Computed values

Cd2SnMgO4 in Pmm2, +0.8% biaxial strain in the (001) plane / GGA-PBE / average volume per atom 16 Å3/atom